[LDA] UNi2Ge2 (No. 139), +2% equibiaxial strain in (100): D(E) averaged from about 0.4 eV below to about 0.4 eV above EF = 1.744 states/eV per atom, maximum site-projected spin moment = 1.744 μ_B
[r²SCAN] AgCu (No. 123), [100] axis strained uniaxially by -1%: c-axis lattice parameter = 3.702 Å, mass per unit volume = 9.879 g/cm³, nearest-neighbor distance averaged over all atoms = 2.705 Å, shortest Cu–X distance (X in the first shell) = 2.705 Å, longest center-to-vertex distance in the Cu coordination polyhedron = 2.798 Å, mean strain normal to the load axis = 0.430 %; vs measured: unstrained AgCu (amorphous): density 9.75 g/cm³ (metallic glass)
[PBEsol+U] manganese(II) pyroarsenate (No. 12), FM spin arrangement: maximum site-projected spin moment = 4.213 μ_B
[GGA-PBEsol] PaRu2In (No. 225), +0.8% equibiaxial strain in (001): lowest ω_opt(Γ) (< 0 if imaginary) = 95.16 1/cm
[TASK] Cu3NbSe3Te (No. 160): median optical transition energy = 4.694 eV
[AM05] MgGa2Te4 (No. 97) (remark: doubtful: it includes the strain energy of another functional's geometry): E_f = -0.32 eV/atom
[r²SCAN] palladium monotelluride (No. 225), +1.5% equibiaxial strain in (001) (remark: without LO-TO splitting): highest Γ-point phonon frequency = 147 1/cm
[r2SCAN+rVV10] carbon dioxide (No. 12): E_f = -0.85 eV/atom
[GGA-PBEsol] zinc metasilicate (No. 72), [001] axis strained uniaxially by -2%: E_strained − E_unstrained = 3.090 meV per atom, tension-positive uniaxial stress = -3.497 GPa
[HSE] BaSc2B2O7 (Cmcm): E_f = -3.15 eV/atom
[LAK] RuWO5 (No. 38) (remark: doubtful: it includes the strain energy of another functional's geometry): E_f = -1.80 eV/atom
[MACE-MPA-0 (machine-learned potential)] La2Cr3Si (No. 194): E_f = 0.14 eV/atom